Formula, Case, Theory, Remark, Result
oxygen vacancy (V_O) in the vicinity of the Al2O3/GaN(0001) interface, "2.7 Å into the amorphous Al2O3 from interface 1, the Ga face, (0001), of GaN against Al2O3, at a site bonded to 3 Al", HSE06, one site in one model, "net spin moment (charge state 0) 0.00 μB; shortest distance across the vacancy, Al-Al (charge state 0) 2.58 Å"
"V_O–S complex near the a-SiO2/a-InGaZnO4 interface, model 2", 0.5 Å into the amorphous InGaZnO4 from interface 1, HSE06, one site in one model, "net spin moment (charge state +2) 0.00 μB; length of the S atom's shortest bond, to O (charge state +2) 1.683 Å; intrinsic atomic orbital (IAO) charge of the S atom (charge state +2) 0.14 e"
I substituting for Se in free-standing monolayer 2H-MoSe2, -, HSE06, "such sites, shapes and spins missed their lab check", "net spin moment (charge -1) 2 μB; distance from the I atom to its nearest neighbour, Mo (charge -1) 2.94 Å; Bader charge of the I atom (charge -1) -0.35 e"
an O vacancy near the interface of HfO2 on Si(001), "6.5 Å into the amorphous HfO2 from interface 1, the upper (001) face of Si against HfO2, at a site bonded to 3 Hf", HSE06, one site in one model, "net spin moment (charge state +2) 0.00 μB; shortest distance across the vacancy, Hf-Hf (charge state +2) 3.58 Å"
O vacancy with added F near the amorphous Al2O3/amorphous InGaZnO4 interface, 1.4 Å into the amorphous Al2O3 from interface 2, HSE06, one site in one model, "net spin moment (charge state +1) 0.00 μB; length of the F atom's shortest bond, to Al (charge state +1) 1.794 Å; intrinsic atomic orbital (IAO) charge of the F atom (charge state +1) -0.49 e"
V_Si near SiO2/4H-SiC on the polar (0001) and (000-1) faces, "5.8 Å into the 4H-SiC from interface 1, the Si face, (0001), of 4H-SiC against SiO2, at a site bonded to 4 C", HSE06, one site in one model; the defect moves or rebonds away from this site, "net spin moment (charge state 0) 2 μB; shortest distance across the vacancy, C-C (charge state 0) 1.52 Å; largest Hirshfeld spin of one atom, on C (charge state 0) 0.47 μB"
interstitial O near the interface of amorphous HfO2 on amorphous InGaZn4O7, "4.3 Å into the amorphous HfO2 from interface 1, bonded to 2 Hf + 1 O at charge +2, bonded to 3 Hf at charge -2", HSE06, one site in one model, "net spin moment (charge state +2) 0.00 μB; length of the O atom's shortest bond, to O (charge state +2) 1.432 Å; intrinsic atomic orbital (IAO) charge of the O atom (charge state +2) -0.40 e"
O vacancy near the interface of SiO2 on Si0.75Ge0.25(001) strained to Si, "4.5 Å into the amorphous SiO2 from interface 2, at a site bonded to 2 Si", HSE06, one site in one model, "net spin moment (charge state +1) 1 μB; shortest distance across the vacancy, Si-Si (charge state +1) 4.48 Å; largest Hirshfeld spin of one atom, on Si (charge state +1) 0.69 μB"
a regular Si-Si bond near the interface of SiO2 on Si(001) (model 3), "1.6 Å into the Si from interface 1, at a site bonded to 1 O + 3 Si", HSE06, one site in one model, "net spin moment (charge state 0) 0.00 μB; shortest distance across the vacancy, Si-Si (charge state 0) 2.34 Å"
B adatom on free-standing monolayer 2H-WS2, -, HSE06, "the same atoms are lower as another defect; such sites, shapes and spins missed their lab check", "net spin moment (charge +2) 1 μB; distance from the B atom to its nearest neighbour, S (charge +2) 1.87 Å; height of the B atom above the sheet's outer atomic plane (charge +2) 0.51 Å; Bader charge of the B atom (charge +2) 1.15 e; net spin moment (charge +1) 0.0 μB; distance from the B atom to its nearest neighbour, S (charge +1) 1.86 Å"
O vacancy with added N near the interface of SiO2 on Si3N4, 0.2 Å into the amorphous Si3N4 from interface 1, HSE06, one site in one model, "net spin moment (charge state -1) 0.00 μB; length of the N atom's shortest bond, to Si (charge state -1) 1.621 Å; intrinsic atomic orbital (IAO) charge of the N atom (charge state -1) -1.19 e"
missing O atom near the interface of amorphous Al2O3 with amorphous InGa3Zn2O8, "1.2 Å into the amorphous Al2O3 from interface 1, at a site bonded to 2 Al + 1 Ga", HSE06, one site in one model, "net spin moment (charge state +2) 0.00 μB; shortest distance across the vacancy, Al-Ga (charge state +2) 3.08 Å"
"Mg substituting for In, with H added, near the a-HfO2/a-In2O3 interface", 3.0 Å into the amorphous In2O3 from interface 1, HSE06, one site in one model, "net spin moment (charge state +1) 1 μB; largest Hirshfeld spin of one atom, on O (charge state +1) 0.82 μB"
an O vacancy near the interface of amorphous HfO2 on monolayer MoS2, "1.1 Å into the amorphous HfO2 from interface 1, at a site bonded to 2 Hf", HSE06+D3(BJ), one site in one model; the defect moves or rebonds away from this site, "net spin moment (charge state +2) 0.00 μB; shortest distance across the vacancy, Hf-Hf (charge state +2) 3.39 Å"
"V_O with NH added, near the amorphous HfO2/amorphous InGa3Zn2O8 interface", 0.7 Å into the amorphous InGa3Zn2O8 from interface 1, HSE06, one site in one model; the passivant doesn't stay bonded at the defect, "net spin moment (charge state +4) 2 μB; largest Hirshfeld spin of one atom, on N (charge state +4) 1.04 μB"
Zr on Mo's site in free-standing monolayer 2H-MoS2, -, HSE06, "the spin is unsure; may be a broken-symmetry spin state; such sites, shapes and spins missed their lab check", net spin moment (charge +1) 1 μB; net spin moment (charge 0) 0.0 μB
B_Se in free-standing monolayer InSe, -, HSE06, "such sites, shapes and spins missed their lab check", "net spin moment (charge 0) 1 μB; distance from the B atom to its nearest neighbour, In (charge 0) 2.20 Å; Bader charge of the B atom (charge 0) -0.76 e; net spin moment (charge -1) 0.0 μB; distance from the B atom to its nearest neighbour, In (charge -1) 2.17 Å; Bader charge of the B atom (charge -1) -0.77 e"
"V_O with 2 N substituting for 2 adjacent O, near the amorphous HfO2/amorphous In3GaZn2O8 interface", 0.5 Å into the amorphous In3GaZn2O8 from interface 1, HSE06, one site in one model, "net spin moment (charge state +1) 1 μB; largest Hirshfeld spin of one atom, on N (charge state +1) 0.79 μB"
single selenium vacancy in a freestanding 2H-WSe2 monolayer at a biaxial tensile strain of 4%, -, HSE06, "such sites, shapes and spins missed their lab check", net spin moment (charge 0) 0.0 μB
an N vacancy near the interface of Si3N4 on the polar faces of Al0.25Ga0.75N, "1.2 Å into the amorphous Si3N4 from interface 1, the metal face, (0001), of Al0.25Ga0.75N against Si3N4, at a site bonded to 1 Ga + 2 Si", HSE06, one site in one model, "net spin moment (charge state +2) 1 μB; shortest distance across the vacancy, Si-Ga (charge state +2) 2.97 Å; largest Hirshfeld spin of one atom, on Si (charge state +2) 0.34 μB"
near-interface V_N in a pseudomorphic Al0.25Ga0.75N/GaN(0001) heterostructure, "6.1 Å into the Al0.25Ga0.75N from interface 1, the Ga face, (0001), of GaN against Al0.25Ga0.75N, at a site bonded to 1 Al + 3 Ga", HSE06, one site in one model, "net spin moment (charge state +3) 0.00 μB; shortest distance across the vacancy, Ga-Ga (charge state +3) 3.92 Å"
OH at the S site of a free-standing CdI2-type (1T) HfS2 monolayer, -, HSE06, "such sites, shapes and spins missed their lab check", net spin moment (charge +1) 0.0 μB; net spin moment (charge -1) 0.0 μB
Ga dangling bond with two As and one O back-bond near the Al2O3/Ga-terminated GaAs(001) interface, "0.7 Å into the GaAs from interface 1, the upper cation-terminated (001) face of GaAs against Al2O3", HSE06, one site in one model, "net spin moment (charge state -1) 0.00 μB; length of the Ga atom's shortest bond, to O (charge state -1) 2.257 Å; intrinsic atomic orbital (IAO) charge of the Ga atom (charge state -1) 0.14 e"
a Si dangling bond (backed by two Si and one O) near the interface of ZrO2/SiO2 on Si(001), "0.5 Å into the Si from interface 4, the lower (001) face of Si against SiO2", HSE06, one site in one model, "net spin moment (charge state +1) 0.00 μB; length of the Si atom's shortest bond, to O (charge state +1) 1.595 Å; intrinsic atomic orbital (IAO) charge of the Si atom (charge state +1) 0.85 e"